Calculations on the Sn–vacancy pair (SnSi–VSi) in Si (net spin 2 μB at charge 0 and 1 μB at charge -1) with r2SCAN + one-dimensional multiphonon theory with HSE06 coupling (remark: it has rearranged away from the named sites; the spin is unsure; from an extrapolated curve; other routes probably dominate; such values missed their lab check badly, and real capture can be far faster) yield a hole capture cross section by direct multiphonon emission at room temperature for the defect in charge state -1 of 7.9e-24 cm².

With DD-r2SCAN + one-dimensional multiphonon theory with HSE06 coupling, we obtain for Se at the O position (SeO) in monoclinic HfO2 (on the O site with 3 Hf neighbours at a mean 2.08 Å, net spin 0 μB at charge +2 and 1 μB at charge +1) (remark: it has rearranged away from the named sites; a lower electronic state was found; one charge is never the lowest (negative U); from an extrapolated curve; other routes probably dominate; depends on where the coupling is taken; such values missed their lab check badly, and real capture can be far faster) an electron-capture cross section of the +2 charge state at room temperature, direct multiphonon process of 1.7e-18 cm².

Calculations on Na at the Ga position (NaGa) in GaN (net spin 1 μB at charge -1 and 0 μB at charge -2) with DD-r2SCAN + one-dimensional multiphonon theory with HSE06 coupling (remark: from an extrapolated curve; other routes probably dominate; such values missed their lab check badly, and real capture can be far faster) yield a hole capture cross section by direct multiphonon emission at room temperature for the defect in charge state -2 of 3.9e-17 cm².

With r2SCAN + one-dimensional multiphonon theory with HSE06 coupling, we obtain for Ag on Ga's site in InGaZnO4 in P2/m (with its cations ordered, net spin 1 μB at charge -1 and 0 μB at charge -2) (remark: one charge would lose its carrier to a band; depends on where the coupling is taken; such values missed their lab check badly, and real capture can be far faster) an electron-capture cross section of the -1 charge state at room temperature, direct multiphonon process of 1.2e-22 cm².

Calculations on Si on N's site next to a vacancy of N in beta-Si3N4 in P63/m (on the N site with 3 Si neighbours at a mean 1.74 Å and the N site with 3 Si neighbours at a mean 1.74 Å, net spin 1 μB at charge -1 and 0 μB at charge -2) with HISS + one-dimensional multiphonon theory with HSE06 coupling (remark: one charge is never the lowest (negative U); depends on where the coupling is taken; such values missed their lab check badly, and real capture can be far faster) yield an electron-capture cross section of the -1 charge state at room temperature, direct multiphonon process of 1.1e-23 cm².

With DD-r2SCAN + one-dimensional multiphonon theory with HSE06 coupling, we obtain for a S–vacancy defect pair (SO–VO) in alpha-quartz SiO2 (net spin 1 μB at charge -1 and 0 μB at charge -2, in a metastable form at charge -2) (remark: the same atoms are lower as another defect; the repulsion is overstated; such values missed their lab check badly, and real capture can be far faster) an electron-capture cross section of the -1 charge state at room temperature, direct multiphonon process of 8.3e-24 cm².

With HISS + one-dimensional multiphonon theory with HSE06 coupling, we obtain for the Ag interstitial (Ag_i) in 4H-SiC (net spin 0 μB at charge +1 and 1 μB at charge 0) (remark: one charge is never the lowest (negative U); one vibration describes it poorly; from an extrapolated curve; other routes probably dominate; such values missed their lab check badly, and real capture can be far faster) an electron-capture cross section of the +1 charge state at room temperature, direct multiphonon process of 8.4e-17 cm².

Calculations on Bi at the In position (BiIn) in bixbyite In2O3 in Ia-3 (on the In site with 6 O neighbours at a mean 2.19 Å, net spin 0 μB at charge +2 and 1 μB at charge +1, in a metastable form at charge +2) with DD-r2SCAN + one-dimensional multiphonon theory with HSE06 coupling (remark: from an extrapolated curve; near or past the s-wave limit, so it only shows fast capture; such values missed their lab check badly, and real capture can be far faster) yield an electron-capture cross section of the +2 charge state at room temperature, direct multiphonon process of 2.7e-12 cm².

With r2SCAN + one-dimensional multiphonon theory with HSE06 coupling, we obtain for a missing O atom (VO) in hexagonal La2O3 (on the O site with 6 La neighbours at a mean 2.73 Å, net spin 1 μB at charge +1 and 0 μB at charge 0) (remark: other routes probably dominate; such values missed their lab check badly, and real capture can be far faster) an electron-capture cross section of the +1 charge state at room temperature, direct multiphonon process of 1.1e-14 cm².

With HSE06 + one-dimensional multiphonon theory, we obtain for Os at the Zr position (OsZr) in monoclinic ZrO2 in P2_1/c (net spin 3 μB at charge +1 and 2 μB at charge 0) (remark: from an extrapolated curve; other routes probably dominate; such values missed their lab check badly, and real capture can be far faster) an electron-capture cross section of the +1 charge state at room temperature, direct multiphonon process of 6.6e-22 cm², an electron-capture cross section of the +1 charge state at 150 K, direct multiphonon process of 3.3e-22 cm², an electron-capture cross section of the +1 charge state at 450 K, direct multiphonon process of 2.9e-21 cm², a C_n (300 K, direct multiphonon capture, defect charge q = +1 before capture) of 4.4e-15 cm³/s and an E_σ for electron capture near 300 K, initial charge state q = +1 of 0.07 eV.